[r²SCAN] amorphous InGaZnO4 with a low mass density of 4.75 g cm⁻³, O atom (bonded to 2 In, 1 Ga and 1 Zn at 2.08 to 2.12 Å), quenched structure 6, no defects (remark: such values missed their lab check; a learned potential made the glass): C_Q (e²qQ/h) of ¹⁷O = 2.87 MHz, electric field gradient asymmetry parameter = 0.48
[r²SCAN] amorphous indium-zinc oxide (1:3 In:Zn), O atom (bonded to 2 In and 2 Zn; 3.03 Å from the defect) at an O vacancy holding one H (charge +1; as H on metal; the missing O was bonded to 1 In and 3 Zn; nearest metals Zn at 2.0 Å, Zn at 2.0 Å, In at 2.4 Å, Zn at 2.4 Å and Zn at 3.2 Å) (remark: such values missed their lab check; a learned potential made the glass; the sign means little, as η is near 1): C_Q (e²qQ/h) of ¹⁷O = 3.40 MHz, electric field gradient asymmetry parameter = 0.93
[LAK on r2SCAN geometries] amorphous Ga2O3 (a-Ga2O3), O atom (bonded to 4 Ga; 2.64 Å from the defect) at an O vacancy holding one H (charge +1; as H on metal; the missing O was bonded to 3 Ga; nearest metals Ga at 1.9 Å, Ga at 2.2 Å, Ga at 2.3 Å, Ga at 3.3 Å and Ga at 3.7 Å) (remark: such values missed their lab check; a learned potential made the glass): C_Q (e²qQ/h) of ¹⁷O = -3.17 MHz
[HSE06 on r2SCAN geometries] In-Ga-Zn oxide (amorphous, 2:1:1 metal atomic ratio), O atom (bonded to 1 Ga and 2 Zn; 3.38 Å from the defect) at an O vacancy holding two H (charge 0; as two H on metals; the missing O was bonded to 2 Ga and 1 Zn; nearest metals Ga at 1.9 Å, Zn at 1.9 Å, Ga at 2.2 Å, Ga at 2.8 Å and In at 3.6 Å) (remark: such values missed their lab check; a learned potential made the glass; includes a lasting rearrangement of the glass): C_Q (e²qQ/h) of ¹⁷O = 5.01 MHz
[r²SCAN] In-Ga-Zn oxide (amorphous, 1:3:2 metal atomic ratio), O atom (bonded to 3 Ga; 2.72 Å from the defect) at interstitial H (charge +1; as a hydroxyl; nearest metals Ga at 2.3 Å, Zn at 2.4 Å, Ga at 3.3 Å, Zn at 3.3 Å and Zn at 3.4 Å) (remark: such values missed their lab check; a learned potential made the glass): C_Q (e²qQ/h) of ¹⁷O = 5.72 MHz, electric field gradient asymmetry parameter = 0.17
[HSE06 on r2SCAN geometries] amorphous In2O3, O atom (bonded to 4 In; 2.96 Å from the defect) at interstitial H (charge -1; as H on metal; nearest metals In at 1.7 Å, In at 2.0 Å, In at 3.0 Å, In at 3.1 Å and In at 3.1 Å) (remark: such values missed their lab check; a learned potential made the glass; usually not the lowest form at this charge; includes a lasting rearrangement of the glass): C_Q (e²qQ/h) of ¹⁷O = -2.15 MHz
[HSE06 on r2SCAN geometries] In-Ga-Zn oxide (amorphous, 5:1:3 metal atomic ratio), O atom (bonded to 2 In and 1 Zn; 3.80 Å from the defect) at an O vacancy holding two H (charge 0; as two H on metals; the missing O was bonded to 3 In and 1 Zn; nearest metals In at 1.9 Å, In at 2.5 Å, In at 2.5 Å, Zn at 2.6 Å and In at 3.6 Å) (remark: such values missed their lab check; a learned potential made the glass): C_Q (e²qQ/h) of ¹⁷O = 5.50 MHz
[HSE06 on r2SCAN geometries] amorphous In-Ga oxide (In:Ga = 1:5), O atom (bonded to 3 Ga; 3.06 Å from the defect) at an O vacancy holding one H (charge -1; as H on metal; the missing O was bonded to 3 Ga; nearest metals Ga at 2.1 Å, Ga at 2.2 Å, Ga at 2.3 Å, Ga at 3.1 Å and Ga at 3.7 Å) (remark: such values missed their lab check; a learned potential made the glass; metals trap two of the electrons, and in HSE06 such forms are almost never as stable as charge +1; includes a lasting rearrangement of the glass): C_Q (e²qQ/h) of ¹⁷O = 5.34 MHz
[LAK on r2SCAN geometries] amorphous In-Zn oxide (In:Zn = 2:1), O atom (bonded to 2 In and 2 Zn at 1.98 to 2.21 Å), defect-free, quenched sample 2 (remark: such values missed their lab check; a learned potential made the glass): C_Q (e²qQ/h) of ¹⁷O = -3.02 MHz
[r2SCAN with semicore states] amorphous indium-zinc oxide (1:5 In:Zn), O atom (bonded to 1 In and 3 Zn at 1.96 to 2.23 Å) (the higher in coupling of 2 such), quenched structure 2, no defects (remark: such values missed their lab check; a learned potential made the glass): C_Q (e²qQ/h) of ¹⁷O = -2.94 MHz
[LAK on r2SCAN geometries] In-Ga-Zn oxide (amorphous, 1:1:2 metal atomic ratio), O atom (bonded to 2 In and 2 Zn; 2.71 Å from the defect) at an O vacancy holding one H (charge +1; as H on metal; the missing O was bonded to 1 In, 1 Ga and 2 Zn; nearest metals Zn at 1.9 Å, Zn at 1.9 Å, In at 2.3 Å, Ga at 2.9 Å and Ga at 3.6 Å) (remark: such values missed their lab check; a learned potential made the glass): C_Q (e²qQ/h) of ¹⁷O = -1.73 MHz
[r2SCAN with semicore states] In-Ga-Zn oxide (amorphous, 2:2:1 metal atomic ratio), O atom (bonded to 2 In, 1 Ga and 1 Zn at 1.84 to 2.60 Å), quenched structure 7, no defects (remark: such values missed their lab check; a learned potential made the glass; the sign means little, as η is near 1): C_Q (e²qQ/h) of ¹⁷O = -4.26 MHz
[HSE06 on r2SCAN geometries] amorphous gallium-zinc oxide (5:1 Ga:Zn), O atom (bonded to 3 Ga; 3.75 Å from the defect) at an O vacancy (charge +2; the missing O was bonded to 2 Ga and 1 Zn; nearest metals Ga at 2.0 Å, Zn at 2.4 Å, Ga at 2.9 Å, Ga at 3.0 Å and Ga at 3.1 Å) (remark: such values missed their lab check; a learned potential made the glass; includes a lasting rearrangement of the glass): C_Q (e²qQ/h) of ¹⁷O = 6.09 MHz
[LAK on r2SCAN geometries] In-Ga-Zn oxide (amorphous, 1:3:6 metal atomic ratio), O atom (bonded to 1 Ga and 3 Zn at 1.86 to 2.03 Å), quenched structure 2, no defects (remark: such values missed their lab check; a learned potential made the glass): C_Q (e²qQ/h) of ¹⁷O = -1.62 MHz
[HSE06 on r2SCAN geometries] amorphous indium-gallium oxide (1:1 In:Ga), O atom (bonded to 1 In and 2 Ga; 2.86 Å from the defect) at an O vacancy holding two H (charge 0; as two H on metals; the missing O was bonded to 1 In and 2 Ga; nearest metals Ga at 1.8 Å, In at 2.1 Å, Ga at 2.9 Å, Ga at 3.0 Å and Ga at 3.3 Å) (remark: such values missed their lab check; a learned potential made the glass; includes a lasting rearrangement of the glass): C_Q (e²qQ/h) of ¹⁷O = 5.74 MHz
[HSE06 on r2SCAN geometries] In-Ga-Zn oxide (amorphous, 1:2:1 metal atomic ratio), O atom (bonded to 1 Ga and 2 Zn; 3.92 Å from the defect) at an O vacancy (charge +2; the missing O was bonded to 2 Ga and 1 Zn; nearest metals Zn at 2.2 Å, Ga at 2.3 Å, Ga at 2.3 Å, Ga at 3.0 Å and Ga at 3.2 Å) (remark: such values missed their lab check; a learned potential made the glass): C_Q (e²qQ/h) of ¹⁷O = 5.11 MHz
[LAK on r2SCAN geometries] In-Ga-Zn oxide (amorphous, 4:1:1 metal atomic ratio), O atom (bonded to 4 In; 3.07 Å from the defect) at an O vacancy holding one H (charge -1; as H on metal; the missing O was bonded to 1 In and 2 Ga; nearest metals Zn at 1.7 Å, In at 1.8 Å, In at 2.3 Å, In at 2.4 Å and Ga at 3.5 Å) (remark: such values missed their lab check; a learned potential made the glass; metals trap two of the electrons, and in HSE06 such forms are almost never as stable as charge +1): C_Q (e²qQ/h) of ¹⁷O = -1.83 MHz
[HSE06 on r2SCAN geometries] amorphous In-Ga-Zn oxide (In:Ga:Zn = 4:2:3), O atom (bonded to 1 In, 1 Ga and 1 Zn; 3.18 Å from the defect) at an O vacancy holding one H (charge +1; as H on metal; the missing O was bonded to 1 In, 1 Ga and 2 Zn; nearest metals Zn at 1.9 Å, Zn at 2.0 Å, Ga at 2.9 Å, Ga at 3.0 Å and In at 3.7 Å) (remark: such values missed their lab check; a learned potential made the glass; includes a lasting rearrangement of the glass): C_Q (e²qQ/h) of ¹⁷O = 6.01 MHz
[HSE06 on r2SCAN geometries] In-Ga-Zn oxide (amorphous, 3:1:2 metal atomic ratio), O atom (bonded to 4 In; 2.94 Å from the defect) at an O vacancy (charge 0; the missing O was bonded to 2 In and 1 Ga; nearest metals In at 1.7 Å, In at 1.9 Å, Ga at 2.3 Å, In at 3.3 Å and In at 3.7 Å) (remark: such values missed their lab check; a learned potential made the glass; it may ionize in a larger cell; the sign means little, as η is near 1): C_Q (e²qQ/h) of ¹⁷O = 2.14 MHz
[r²SCAN] amorphous indium-zinc oxide (1:1 In:Zn), O atom (bonded to 2 In and 2 Zn; 2.36 Å from the defect) at interstitial H (charge -1; as H on metal; nearest metals Zn at 1.6 Å, In at 2.1 Å, In at 2.3 Å, Zn at 2.6 Å and Zn at 3.1 Å) (remark: such values missed their lab check; a learned potential made the glass; usually not the lowest form at this charge; includes a lasting rearrangement of the glass): C_Q (e²qQ/h) of ¹⁷O = 3.77 MHz, electric field gradient asymmetry parameter = 0.28
[r2SCAN with semicore states] amorphous indium-gallium oxide (3:1 In:Ga), O atom (bonded to 3 In at 2.11 to 2.17 Å), quenched structure 4, no defects (remark: such values missed their lab check; a learned potential made the glass): C_Q (e²qQ/h) of ¹⁷O = 3.80 MHz